First-principles data

SnF₄(001), reaction Sn* + 4 F* + 4 HCl(g) → Sn vacancy + SnCl4(g) + 4 HF(g) at a top Sn atom (originally bonded to 6 F), 1.65 nm^2 surface supercell by RPBE//r2SCAN+rVV10 (remark: r2SCAN+rVV10 missed its lab check on which materials etch) → net reaction energy per atom removed 0.10 eV
monoclinic HfO2 (space group P21/c), Cr on Hf's site, charge -2, spin 2, about C1 symmetry, nucleus: Hf with 7 O at 2.04 to 2.28 Å, 3.48 Å from the atom with the most spin, mean of 2 alike by r2SCAN on HSE06 geometries → spin density integrated over the atom's Voronoi cell 0.006 electrons
a-InGaZnO₄ (low density, 5.53 g/cc), Ga atom (neighbours O at 1.79, 1.85, 1.86 and 1.88 Å; nearest metal Ga at 2.99 Å; 2.33 Å from the defect) at interstitial H (charge +1; as a hydroxyl; nearest metals Ga at 2.3 Å, Zn at 2.6 Å, Zn at 2.7 Å, Ga at 2.9 Å and In at 3.1 Å) by r²SCAN (remark: such values missed their lab check; a learned potential made the glass) → C_Q(⁷¹Ga) -18.4 MHz, EFG asymmetry parameter η 0.44
gaseous SiH(NH2), name: amidohydridosilicon by ωB97X-D3(BJ) → distance from central Si to ligand H 1.527 angstrom, distance between the silicon and nitrogen atoms 1.708 angstrom, H–Si–N angle 95 °
a-Ta₂O₅ (4.7 OH/nm²), reaction O-H* + Ru(tmm)(CO)3 → O-Ru(CO)3(tmm·H)* (Ru(tmm)(CO)3 = tricarbonyl(trimethylenemethane)ruthenium) at a full inhibitor layer of acetylacetone (enol) (bound by Hacac + OH* → C5H7O2* + H2O; 3.1 per nm²), less one molecule per cell,, 10 Pa gas pressure, 1.27 nm² cell by transition-state theory on HSE06-D3(BJ)//r2SCAN+rVV10 (remark: not checked against measurements; one patch of a glass that a learned potential made; the product can fall back, so it assumes a further step that takes 1 s; the slab has a lower form; with estimated vibrations) → log10 of the net turnover frequency in s⁻¹ at 150 °C, neglecting competing reactions -8.0, log10 of the net turnover frequency in s⁻¹ at 250 °C, neglecting competing reactions -9.2, log10 of the net turnover frequency in s⁻¹ at 350 °C, neglecting competing reactions -10.0
AlCp adsorbed on Al-terminated Al3Ta(110) by RPBE//rev-vdW-DF2 (remark: the same calculation in rev-vdW-DF2 missed its lab check) → formation energy (against AlCp(g)) -0.60 eV, formation energy E_f with respect to solid aluminum and gaseous CH₄ and H₂ 6.62 eV
an isolated pair of neutral Cr and Mn atoms, lowest electronic state found, relative to the separate atoms by scalar-relativistic ωB97M-V (remark: not checked against measurements) → pair potential V(r) at r = 1.8 Å 1.497 eV, pair potential V(r) at r = 2 Å 0.520 eV, pair potential V(r) at r = 2.2 Å -0.034 eV
Al(acac)(CH3)2 adsorbed on Ni(111), acac: acetylacetonate by r2SCAN+rVV10//rev-vdW-DF2 (remark: the same calculation in rev-vdW-DF2 missed its lab check on binding energies; some starts fell apart, so it may be short-lived) → adsorption Gibbs free energy ΔG_ads(T, p) at T = 200 °C and p = 10 Pa, harmonic approximation -0.37 eV, adsorption Gibbs free energy ΔG_ads(T, p) at T = 300 °C and p = 10 Pa, harmonic approximation -0.04 eV, adsorption Gibbs free energy ΔG_ads(T, p) at T = 400 °C and p = 10 Pa, harmonic approximation 0.29 eV
bixbyite In2O3 (space group Ia-3), Mg migration by the interstitial mechanism, path: the lowest for long-range travel, charge +2 by r²SCAN (remark: a rival form or path lies close; not checked against measurements) → migration energy E_m at ΔV/V_0 = -1.5% (hydrostatic) 1.227 eV, migration energy E_m at ΔV/V_0 = +1.5% (hydrostatic) 1.021 eV, lowest migration barrier over all orientations with uniaxial stress along [110] giving -1% strain 1.083 eV, lowest migration barrier over all orientations with uniaxial stress along [110] giving +1% strain 1.046 eV
organosilicate glass (SiCOH) with one methyl group to three Si (modelled as Si30C10O55H30), one HCl molecule by PBE0-D3(BJ) on r2SCAN+rVV10 geometries (remark: not checked against measurements; the glass is a bond-switching model) → insertion energy at the most favorable site (from the gas phase, negative when bound, median across 5 cells) -0.44 eV
wurtzite ZnO (space group P63mc), Sc on Zn's site, charge +1, no free-carrier scattering, averaged over directions by HSE06 (partly with r2SCAN force constants) + T-matrix and Boltzmann transport (remark: the same calculation in r2SCAN missed its lab check on dopants that give free carriers; the defect's scattering is probably a little low) → 300 K lattice thermal conductivity at a defect density of 1E17 cm-3 54.1 W m⁻¹ K⁻¹, κ_ph (T = 300 K, n_def = 1 × 10¹⁸ cm⁻³) 54.1 W m⁻¹ K⁻¹, lattice thermal conductivity at room temperature for a defect concentration of 1 × 10¹⁹ cm⁻³ 53.3 W m⁻¹ K⁻¹, lattice thermal conductivity at room temperature for a defect concentration of 1 × 10²⁰ cm⁻³ 47.4 W m⁻¹ K⁻¹, κ_lat(300 K) at a defect concentration of 1×10²¹ cm⁻³ 28.9 W m⁻¹ K⁻¹
single Ru adatom at an A step (with a square microfacet) of fcc Co(111) by RPBE (remark: the same calculation in r2SCAN+rVV10 missed its lab check on metal adatoms) → step-foot adsorption energy, E_ads = E(slab+atom) − E(slab) − E(atom) -5.032 eV
EtCOOH adsorbed on Si(100)-(2×1), with one OH and one H on each dimer, and every OH on the same side of the row, coverage 0.85 per nm², intact by ωB97M-V//r2SCAN+rVV10 (remark: not checked against measurements; at best metastable, as a reacted form is lower in r2SCAN+rVV10) → E_ad (negative values indicate attraction to the surface) -0.78 eV
amorphous indium-gallium oxide (3:1 In:Ga), In atom (with a share of the trapped electrons; neighbours O at 2.09, 2.10, 2.13 and 2.37 Å; nearest metal In at 2.98 Å; 3.73 Å from the defect) at interstitial H (charge -1; as a hydroxyl; nearest metals In at 2.6 Å, In at 2.8 Å, In at 2.8 Å, In at 2.9 Å and Ga at 3.0 Å) by LAK ΔSCF on r2SCAN geometries (remark: not checked against measurements; a learned potential made the glass; the structure isn't a minimum in HSE06; it may ionize in a larger cell; metals trap two of the electrons, and in HSE06 such forms are almost never as stable as charge +1; includes a lasting rearrangement of the glass; without the cell's charged background, about 0.2 eV higher per unit of positive charge) → ΔBE(In 3d) relative to the In mean in the defect-free film -0.20 eV
S_Ru defect 3.0 Å below the Ru(10-10) surface by rev-vdW-DF2 → z(S) − z(top atoms of clean surface) -3.34 angstrom, S offset from the lattice site 0.50 angstrom, distance between S and the closest Ru atom 2.33 angstrom, Bader net atomic charge Q(S) -0.42 e, Δr_max (host atoms) 0.11 angstrom
N-substituted t-phase ZrO₂ (space group P42/nmc), 3.12% of anion sites N, 1.56% of O sites vacant for charge compensation, constrained to polar-phase (111) (ε_biaxial = -2%), own most stable orientation, Zr₃₂O₆₁N₂ per cell by r²SCAN (remark: not checked against measurements; the tetragonal cell is distorted, and is tetragonal only on average) → mean high-frequency relative permittivity 5.16
Ir(CO) + Cl⁻ channel of DEA to gaseous IrCl(CO) by ωB97M-V//ωB97X-D3(BJ) (remark: not checked against measurements) → thermochemical threshold E_th(0 K) -0.08 eV
rhodium aluminide (space group Pm-3m, No. 221), freestanding 1.47-nm-thick (110)-oriented thin film, 7 monolayers, 300 K, transport along [001] by PBEsol on rescaled r2SCAN geometries (remark: not checked against measurements) → width-normalised ballistic conductance for a chemical potential shift of -0.2 eV 10.7 G₀/nm, width-normalised ballistic conductance for a chemical potential shift of -0.1 eV 11.1 G₀/nm, width-normalised ballistic conductance for a chemical potential shift of +0.1 eV 11.1 G₀/nm, width-normalised ballistic conductance for a chemical potential shift of +0.2 eV 11.0 G₀/nm
monoclinic HfO₂ (P21/c) alloyed with Ti at 18.8% of the metal sites, 0 GPa, Hf₂₆Ti₆O₆₄ quasirandom supercell, single configuration by r2SCAN+rVV10 → Ti effective coordination number 5.8, mean bond length of titanium atoms 2.001 angstrom, Hf effective coordination number 6.7, mean bond length of hafnium atoms 2.119 angstrom, O effective coordination number 3.4, mean bond length of oxygen atoms 2.097 angstrom
tungsten monocarbide (space group P-6m2, No. 187), random substitution of tungsten by silicon, 12% of W sites, equivalent to 5.9 per 100 total lattice sites by GGA-PBEsol (remark: some light atoms bonded to each other) → d_min(Si–Si) 2.80 angstrom, d_min(Si–W) 2.56 angstrom, d_min(Si–C) 1.91 angstrom, d_min(W–W) 2.78 angstrom, d_min(W–C) 2.05 angstrom, d_min(C–C) 1.48 angstrom
amorphous Ga₂O₃ (a-Ga₂O₃), O atom (bonded to 3 Ga; 3.47 Å from the defect) at interstitial H (charge -1; as a hydroxyl; nearest metals Ga at 2.5 Å, Ga at 2.5 Å, Ga at 2.8 Å, Ga at 3.0 Å and Ga at 3.0 Å) by r²SCAN (remark: not checked against measurements; a learned potential made the glass; metals trap two of the electrons, and in HSE06 such forms are almost never as stable as charge +1; includes a lasting rearrangement of the glass; without the cell's charged background, about 0.2 eV higher per unit of positive charge; with the core hole its sign may differ) → initial-state O 1s core-level binding energy shift relative to the O average in the defect-free film -0.13 eV, ΔE_B(O 1s, initial state) with respect to the same site in the defect-free cell -0.25 eV
the gas-phase reaction AlMe3(PH3) → AlMe3 + PH3 by r2SCAN-D4//PBE0-D3(BJ) (remark: this method missed its lab check) → bond strength as the dissociation enthalpy at T = 298 K 45.0 kJ/mol
BaAg₅ (space group P6/mmm, No. 191), (10-11) surface orientation, in-plane transport direction orthogonal to [-12-10], no grain boundaries, purely diffuse surface scattering by r2SCAN + a Boltzmann size-effect model (remark: not checked against measurements; its bulk resistivity comes from a calculation that missed its lab check) → 295 K resistivity of a square nanowire, 5 nm × 5 nm cross-section 64.7 micro-ohm cm, 295 K resistivity of a square nanowire, 10 nm × 10 nm cross-section 44.9 micro-ohm cm, 295 K resistivity of a square nanowire, 20 nm × 20 nm cross-section 35.2 micro-ohm cm
aqueous Hf(OH)3-OHf(OH)3, before any attack on the bond shown by the dash by ωB97M-V/SMD//B3LYP-D4 → Wiberg bond index of the Hf–O bond to the leaving group 0.92, IAO charge on the central Hf atom 1.86 e, IAO partial charge of the leaving oxygen atom -0.86 e, highest occupied molecular orbital (HOMO) energy -10.870 eV, lowest unoccupied molecular orbital (LUMO) energy (state may be diffuse) 0.514 eV
sinoite (disilicon dinitride oxide), B substituting for Si neighboring a H interstitial, charge -1, spin 1/2, about C1 symmetry, nucleus: Si with 1 O at 1.63 Å and 3 N at 1.72 to 1.73 Å, 2.84 Å from the atom with the most spin by PBEsol on HSE06 geometries (remark: this charge is never the stable one; the isotropic part lacks core polarization) → isotropic HFCC of ²⁹Si -1.60 MHz, anisotropic ²⁹Si hyperfine constant b (A∥ = a + 2b) -0.54 MHz
zinc blende Al₀.₆₇Sc₀.₃₃N doped with 8.33% Y on the cation sites, 0 GPa, Al₂₈Sc₁₆Y₄N₄₈ quasirandom supercell, single configuration by r2SCAN+rVV10 (remark: not checked against measurements) → lattice constant a 4.602 angstrom
non-crystalline Si₃N₄ functionalized with NH₂ at 4.3 groups/nm² and NH at 4.3 groups/nm², surface N atom (bonded to 3 Si; 3.6 Å below the adsorbate-free surface's top heavy atom) beside intact adsorbed BuNH2, surface coverage 0.86 nm⁻² by r2SCAN ΔSCF on r2SCAN+rVV10 geometries (remark: its lab check passed, but had no case like this; one small patch, and a learned potential made the glass; the surface is metastable, as it has a lower form; a bond of the surface opens) → N 1s core-level binding energy (CLBE, from the surface's pre-adsorption vacuum level, aligned to one measured peak) 401.23 eV, N 1s binding energy shift relative to the substrate peak 0.21 eV, initial-state contribution to the N 1s core-level shift relative to the substrate peak 0.41 eV, screening component of the substrate-referenced nitrogen 1s binding-energy shift -0.20 eV
Cl-covered Ge(111), reaction AsH3(g) + Cl* → AsH2* + HCl(g) (exchange with a surface group; the two bonds swap partners) at a surface Ge atom, periodic surface cell, 1.25 nm² by HSE06-D3(BJ)//r2SCAN+rVV10 with a ωB97M-V cluster correction (remark: not checked against measurements) → activation barrier relative to the adsorbed state 1.68 eV, TS energy vs. separated reactants 1.53 eV, E_a,rev (from adsorbed products) 1.85 eV, effective energy barrier including the desorption step (largest climb from any state to any later state) 1.68 eV
gas-phase reaction AlHCl2 → AlCl2 + H by RPBE//PBE0-D3(BJ) (remark: not checked against measurements) → ΔH_rxn at 298 K 319.2 kJ/mol
NH2 adsorbed on diamond(100)-(2×1), with one H on each dimer atom, coverage 0.99 per nm², intact by r2SCAN+rVV10 → net Bader charge of the adsorbate -0.04 e, change in vacuum level on adsorption 0.03 eV, absolute value of the Hirshfeld magnetic moment on the adsorbate 0.91 μB
gas-phase ion-pair formation e⁻ + ZnEt2(NCMe) → ZnEt(NCMe)⁺ + C2H5⁻ + e⁻, NCMe: acetonitrile by B2GP-PLYP-D3(BJ)//ωB97X-D3(BJ) (remark: not checked against measurements) → thermochemical threshold E_th(0 K) 7.88 eV
free-standing monolayer 1H-WSe2 with two neighbouring Se vacancies in the upper face, in a periodic sheet of 79 atoms by r2SCAN+rVV10 → highest filled level relative to the vacuum (upper face) -5.39 eV, lowest empty level relative to the vacuum (upper face) -4.25 eV